Q: What does r2SCAN give for Ga vacancy near the pseudomorphic Al0.5Ga0.5N/GaN(0001) interface (4.2 Å into the GaN from interface 2, the N face, (000-1), of GaN against Al0.5Ga0.5N, at a site bonded to 4 N, Fermi level at the VBM of GaN, against α-Ga) (remark: one site in one model; the defect moves or rebonds away from this site; not checked against measurements)?
A: The E_form(q = +4) is 7.54 eV, the E_form(q = +3) is 7.13 eV and the E_form(q = +2) is 7.46 eV.

Q: What does RPBE//rev-vdW-DF2 give for CH3CH2I(ads) on I-precovered Rh(111) with an I areal density of 5.0 × 10^14 cm⁻² (1.01 nm² cell) (remark: the same calculation in rev-vdW-DF2 missed its lab check on clean surfaces)?
A: The chemisorption or physisorption energy (negative if bound) is 0.56 eV and the adsorption energy penalty vs. the clean surface (positive = weaker binding) is 0.87 eV.

Q: What does r2SCAN with HSE06 band edges + a polaron self-interaction correction give for a calcium-on-yttrium substitution (Ca_Y) in rhombohedral yttrium oxide fluoride (space group R-3m) (remark: this method missed its lab check on levels)?
A: The zero-phonon line (ZPL) for electron capture at q = 0 is 5.09 eV, the lattice relaxation energy for electron capture by the 0 charge state is 1.30 eV, the average phonon energy for electron capture in charge state 0 is 46 meV, the lower bound on the Huang–Rhys factor S for electron capture in charge state 0 is 28.2, the configuration-coordinate crossing-point barrier for electron capture by the 0 charge state is 2.76 eV and the free-to-bound emission linewidth at 300 K (electron capture in charge state 0) is 0.68 eV.

Task: estimate the r2SCAN ΔSCF on r2SCAN+rVV10 geometries result for a surface W atom (bonded to 10 W, and to 2 C of the adsorbate; level with the adsorbate-free surface's top heavy atom; one of 2 alike) beside intact adsorbed RuCp2 on pristine tungsten (110) substrate (coverage 0.88 per nm²) (remark: its lab check passed, but had no case like this; partly dissociated, with a bond stretched by over 18%).
Answer: binding energy of the W 4f7/2 photoemission line (zero at the Fermi level, calibrated using one measured line) 31.07 eV, XPS chemical shift of W 4f7/2 from the substrate component -0.32 eV, initial-state contribution to the W 4f7/2 core-level shift relative to the substrate peak -0.24 eV and final-state term of ΔE_B(W 4f7/2) relative to the substrate peak -0.08 eV

Task: estimate the RPBE on r2SCAN geometries result for Ti on Ni's site in Ni2Al3 (space group P-3m1) (rich limits set by the pure elements or spontaneous vacancies, ignoring other compounds) (remark: not checked against measurements).
Answer: Ti impurity formation energy in the Ni-rich limit, referenced to bulk Ti 2.75 eV and Ti impurity formation energy in the Al-rich limit, referenced to bulk Ti 1.27 eV

Q: What does binary-encounter-Bethe (BEB) theory on G0W0 levels//ωB97X-D3(BJ) give for gaseous BaF2 (name: barium difluoride) (remark: not checked against measurements; too low, as an outer core shell is left out)?
A: The rate coefficient for ionization by electron impact (Maxwell–Boltzmann distribution, k_BT_e = 2 eV) is 1.3e-16 m³/s, the rate coefficient for ionization by electron impact (Maxwell–Boltzmann distribution, k_BT_e = 3 eV) is 1.2e-15 m³/s, the rate coefficient for ionization by electron impact (Maxwell–Boltzmann distribution, k_BT_e = 5 eV) is 8.4e-15 m³/s and the rate coefficient for ionization by electron impact (Maxwell–Boltzmann distribution, k_BT_e = 10 eV) is 4.3e-14 m³/s.

Q: What does r2SCAN+rVV10 give for the band of the N-C stretch of CH3 bonded to N (mixed with the N-C stretch of CH2 bonded to two Mo and N; one mode per cell) at the reacting site after the step NMe2* → MeN=CH2* + H* (earlier: NMe2 is adsorbed alone) on bare Mo(110) (1.1 nm² cell) (remark: not checked against measurements; the product may have lower forms)?
A: The infrared intensity per cell for polarization perpendicular to the surface is 6.7 km/mol.

Q: What does r2SCAN give for Sc impurity in cubic cobalt disilicide (CoSi2) (space group Fm-3m) (rich limits set by the pure elements or spontaneous vacancies, ignoring other compounds) (remark: this method missed its lab check; this route is in doubt)?
A: The Q (V_Co mechanism, equilibrium, Co-rich, from the most stable site) is 5.83 eV and the equilibrium E_a for Co-vacancy-assisted diffusion from the ground-state site, Si-rich is 2.76 eV.

Task: estimate the r2SCAN+rVV10 result for a slab of hexagonal wurtzite Al0.86B0.14N(0001) in contact on both sides with the N-terminated surface of short-circuited WN(0001) electrodes (8 cation planes thick, ordered alloy with zigzag chains of the rarer cation, NiAs-type WN strained to fit the film, abrupt single-domain model, planes counted from the interface that the polarization points away from) (remark: not checked against measurements; the electrode is strained by up to 5.5%; an electrode reconstructed).
Answer: mean Bader charge per cation in cation plane 1 2.38 e, mean Bader charge per cation in cation plane 2 2.37 e, mean Bader charge per cation in cation plane 3 2.36 e, mean Bader charge per cation in cation plane 4 2.36 e, mean Bader charge per cation in cation plane 5 2.36 e and mean Bader charge per cation in cation plane 6 2.36 e

Task: estimate the harmonic transition-state theory on rev-vdW-DF2 result for the reaction Ni(CH2CHCH2)2* → Ni(CH2CHCH2)(CH2CHCH)* + H* on Si-terminated NiSi2(111) precovered with 7.8 H per nm² (1.15 nm² cell) (remark: this method missed its lab check on clean surfaces' barriers; the layer rearranges into a higher form than its reference, and a lower one may exist; the barrier may be too high, as the path starts above the reactants' lowest state; may be too fast, as any rise to the separated fragments isn't counted).
Answer: decadic logarithm of the forward rate coefficient in s⁻¹ at 200 °C -3.8, decadic logarithm of the forward rate coefficient in s⁻¹ at 300 °C -0.9 and decadic logarithm of the forward rate coefficient in s⁻¹ at 400 °C 1.2

Q: What does ωB97M(2) with measured sublimation enthalpies give for the reaction of Pt(CH3)2(CO)2 gas with 2 NH3 gas to form solid platinum, 2 HCN(g), 2 CO(g) and 5 H2(g) (remark: the same calculation in ωB97M-V missed its lab check)?
A: The enthalpy of reaction at 298 K is 4.10 eV.

Task: estimate the HSE06 result for Mg on Zr's site next to Y on Zr's site in monoclinic ZrO2 (space group P21/c) (charge 0, spin 1/2, about C1 symmetry, nucleus: O with 1 O at 1.32 Å, 1 Mg at 2.30 Å and 1 Zr at 2.32 Å, with the most spin) (remark: the sign means little, as η is near 1).
Answer: nuclear quadrupole coupling constant of ¹⁷O 15.3 MHz and η 0.93

Q: What does PBEsol give for randomly placed Ti atoms on Cu sites in Cu (space group Fm-3m) (5.8 per 100 lattice sites)?
A: The density is 8.97 g/cm³ and the (V − V_perfect)/V_perfect at equal number of lattice sites (uncertainty ≥ 0.5 pp) is 2.9 %.

Task: estimate the HSE06 on r2SCAN geometries result for an O atom (bonded to 2 In and 2 Ga; 3.66 Å from the defect) at interstitial H (charge +1; as a hydroxyl; nearest metals Ga at 2.5 Å, Ga at 2.7 Å, Ga at 2.7 Å, In at 2.7 Å and Ga at 3.3 Å) in amorphous indium-gallium oxide (1:2 In:Ga) (remark: such values missed their lab check; a learned potential made the glass).
Answer: ¹⁷O quadrupole coupling constant (C_Q) 4.82 MHz

Q: What does r2SCAN give for an O atom (bonded to 2 Ga and 1 Zn; 2.92 Å from the defect) at interstitial H (charge -1; as a hydroxyl; nearest metals Ga at 2.4 Å, Ga at 2.5 Å, Ga at 2.5 Å, Ga at 2.6 Å and Zn at 2.6 Å) in amorphous gallium-zinc oxide (5:1 Ga:Zn) (remark: not checked against measurements; a learned potential made the glass; metals trap two of the electrons; includes a lasting rearrangement of the glass; without the cell's charged background, about 0.2 eV higher per unit of positive charge; with the core hole its sign may differ)?
A: The initial-state O 1s core-level binding energy shift relative to the O average in the defect-free film is 0.13 eV and the initial-state oxygen 1s core-electron binding energy minus that of the same atom without the defect is 0.12 eV.

Task: estimate the r2SCAN on HSE06 geometries result for the yttrium–vacancy complex (Y_Al–V_N) in aluminium nitride (AlN) (charge +2, spin 1/2, about Cs symmetry, nucleus: N with 4 Al at 1.84 to 1.92 Å, 1.84 Å from the atom with the most spin, mean of 2 alike).
Answer: e²Qq/h (¹⁴N) 0.48 MHz and spin-up minus spin-down electron count in the atom's Voronoi cell 0.040 electrons

Task: estimate the HSE06 result for the boron–lithium complex (B_Si–Li_i) in alpha-quartz silicon(IV) oxide (charge -1, spin 1/2, about C1 symmetry, nucleus: Si with 4 O at 1.66 to 1.75 Å and 1 Li at 2.60 Å, with the most spin) (remark: this charge is never the stable one).
Answer: spin-up minus spin-down electron count in the atom's Voronoi cell 0.404 electrons, local s-channel spin population (PAW-sphere projection) 0.078 electrons, atomic p spin population ρ_p (PAW sphere) 0.093 electrons and integrated d spin density inside the atomic PAW sphere 0.027 electrons

Q: What does harmonic transition-state theory on r2SCAN+rVV10//rev-vdW-DF2 give for the reaction Ir(C2H4)2(acac)* → Ir(CH3C(O)CC(CH3)O)(C2H4)2* + H* on Ir(211) precovered with 2.2 Si per nm² (1.82 nm² cell, acac: acetylacetonate) (remark: the same calculation in rev-vdW-DF2 missed its lab check on clean surfaces' barriers; an adsorbed state may be short-lived; may be too fast, as any rise to the separated fragments isn't counted)?
A: The decadic logarithm of the forward rate coefficient in s⁻¹ at 200 °C is 8.6, the decadic logarithm of the forward rate coefficient in s⁻¹ at 300 °C is 9.4 and the decadic logarithm of the forward rate coefficient in s⁻¹ at 400 °C is 10.0.

Task: estimate the r2SCAN result for F on O's site in amorphous In2O3 (at an O site originally bonded to In at 2.10 Å, In at 2.18 Å, In at 2.21 Å, In at 2.22 Å) (remark: a learned potential made the glass; not checked against measurements; one site in one model; one of its charges may have a lower form; in a larger cell the conduction band may take its electrons; includes a lasting rearrangement of the glass).
Answer: E_c − ε(+1/-1) -1.22 eV

Task: estimate the r2SCAN on HSE06 geometries result for the aluminum–nitrogen complex (Al_B–N_B) in h-boron nitride (at the measured lattice, charge +1, spin 1/2, about C1 symmetry, nucleus: Al with 4 N at 1.74 to 2.04 Å, part of the defect, 2.75 Å from the atom with the most spin) (remark: the sign means little, as η is near 1).
Answer: ²⁷Al C_Q 12.8 MHz

Q: What does r2SCAN+rVV10 give for the band of the bend of OH bonded to Ge (one mode per cell) at the reacting site after the step H2O(g) → OH* + H* (at neighbouring atoms of two dimers in one row (bare Ge and bare Ge)) on clean, 2×1-reconstructed (001) face of silicon (2.4 nm² cell) (remark: not checked against measurements; the product may have lower forms)?
A: The infrared intensity per cell for polarization perpendicular to the surface is 33 km/mol.

Q: What does r2SCAN give for a Si-centred dangling bond with O₂Si back-bonds near the interface of SiO2 grown on Si(111) (1.4 Å into the amorphous SiO2 from interface 1, total charge -1, reaction: Si-H + H in a bond of the channel → bare Si + H2) (remark: one path at one site in one model; the bonds that change differ from those named; the same calculation in HSE06 missed its lab check)?
A: The energy of the initial state relative to the neutral dangling bond alone, H2 in the gas and an electron at the conduction edge of Si is -0.63 eV.

Task: estimate the RPBE on r2SCAN geometries result for Zn_i migration in hexagonal tantalum(III) nitride (TaN) (space group P-62m) (remark: not checked against measurements; may not be converged with the cell's size).
Answer: solution energy at the highest saddle point, relative to bulk Zn 10.16 eV

Task: estimate the PBEsol on HSE06 geometries result for Ga on Al's site next to interstitial Cu in α-Al2O3 (space group R-3c) (charge +2, spin 1/2, about C1 symmetry, nucleus: O with 1 Cu at 1.90 Å, 3 Al at 1.90 to 2.09 Å and 1 Ga at 2.17 Å, 1.9 Å from the atom with the most spin).
Answer: Fermi contact hyperfine coupling a_iso of ¹⁷O -32.7 MHz, axial component of the ¹⁷O hyperfine tensor, (A∥ − A_iso)/2 -21.2 MHz, nuclear quadrupole coupling constant of ¹⁷O 2.83 MHz and spin-up minus spin-down electron count in the atom's Voronoi cell 0.122 electrons